Computed values

ScAu4Zn3 (space group P4/mmm), neutral Au vacancy, 32-atom cell
functional: r2SCAN+SOC
density of states within about 0.4 eV of the Fermi level: 0.358 states/eV per atom

NbTe5 (space group Cmcm)
functional: rVV10
density of states within about 0.4 eV of the Fermi level: 0.533 states/eV per atom

MoAs2 (space group C2/m), Ca atom occupying a Mo lattice site, x_Ca = 8.33%
functional: HSE
density of states within about 0.4 eV of the Fermi level: 0.221 states/eV per atom

Yb2CN2O2 (space group P-3m1), Si atom occupying a C lattice site, 1-in-4 replacement
functional: r²SCAN
density of states within about 0.4 eV of the Fermi level: 2.797 states/eV per atom

MgY2ScC (space group P4/mmm), neutral Mg antisite on the Y site, supercell of 40 atoms
functional: r²SCAN
density of states within about 0.4 eV of the Fermi level: 0.810 states/eV per atom

YSc2InN (space group P4/mmm)
functional: GGA-PBEsol
density of states within about 0.4 eV of the Fermi level: 0.464 states/eV per atom

ZrCuGe (space group Pnma)
functional: r²SCAN
density of states within about 0.4 eV of the Fermi level: 0.411 states/eV per atom

Pt3Al (space group I4/mcm), Au atom occupying an Al lattice site, 1-in-8 replacement
functional: r²SCAN
density of states within about 0.4 eV of the Fermi level: 0.648 states/eV per atom

Zr2TiVC4 (space group R3m), Cr atom occupying a vanadium lattice site, 1-in-4 replacement
functional: r²SCAN
density of states within about 0.4 eV of the Fermi level: 0.239 states/eV per atom
spin polarisation near the Fermi level: -7.46 %
net spin moment of the cell: 1.875 μB
largest spin moment on one atom: 2.130 μB

Sc4Ir2In (space group R-3m)
functional: SG4
density of states within about 0.4 eV of the Fermi level: 0.614 states/eV per atom

Mg4Rh2IrAu (space group C2/m)
functional: r²SCAN
density of states within about 0.4 eV of the Fermi level: 0.346 states/eV per atom

CsRbLiCdF6 (space group F-43m)
functional: MS0
density of states within about 0.4 eV of the Fermi level: 0.626 states/eV per atom

Ba2AuIn4Ge3 (space group P-4m2)
functional: DFT-LDA
density of states within about 0.4 eV of the Fermi level: 0.408 states/eV per atom

Sc3Au2Ga4 (space group C2/m)
functional: r2SCAN+rVV10
density of states within about 0.4 eV of the Fermi level: 0.455 states/eV per atom

Hf3S4Te2 (space group C2/m), Nb atom occupying a Hf lattice site (5-fold site), 1-in-9 replacement
functional: rVV10
density of states within about 0.4 eV of the Fermi level: 0.295 states/eV per atom

FeZn2Al6 (space group P-62m), neutral vacancy on the Zn sublattice, supercell of 27 atoms
functional: r²SCAN
density of states within about 0.4 eV of the Fermi level: 0.446 states/eV per atom

Ti3AlC2 MAX phase, Au atom occupying an Al lattice site, 1-in-8 replacement
functional: r²SCAN
density of states within about 0.4 eV of the Fermi level: 0.334 states/eV per atom

PdNiGe (space group P4/nmm), Fe atom occupying a Ni lattice site, x_Fe = 25%
functional: r2SCAN+rVV10
density of states within about 0.4 eV of the Fermi level: 0.333 states/eV per atom
spin polarisation near the Fermi level: -43.63 %
net spin moment of the cell: 1.839 μB
largest spin moment on one atom: 2.194 μB

MnTa2S4Se2 (space group P3m1)
functional: rVV10
remark: not the ground state
density of states within about 0.4 eV of the Fermi level: 0.635 states/eV per atom
spin polarisation near the Fermi level: -7.51 %
largest spin moment on one atom: 2.581 μB

BaSc2Pt2 (space group I4/mmm), Zr atom occupying a Sc lattice site, 1-in-10 replacement
functional: GGA-PBEsol
remark: doubtful: the average over energy may be far from the value at the Fermi level itself, and can even change the other way
density of states within about 0.4 eV of the Fermi level: 0.821 states/eV per atom

Y3GaO (space group Cmcm), Si atom occupying a Ga lattice site, 1-in-6 replacement
functional: r²SCAN
density of states within about 0.4 eV of the Fermi level: 0.681 states/eV per atom

Ti3WSi8 (space group C222), neutral vacancy on the Si sublattice (next to 5 Si, 3 Ti and 2 W), supercell of 24 atoms
functional: r²SCAN
density of states within about 0.4 eV of the Fermi level: 0.388 states/eV per atom

YFe2GeP (space group I4mm)
functional: HSE
density of states within about 0.4 eV of the Fermi level: 0.362 states/eV per atom

NbV2 (space group Fd-3m), Ti atom occupying a Nb lattice site, 1-in-8 replacement
functional: r²SCAN
density of states within about 0.4 eV of the Fermi level: 1.371 states/eV per atom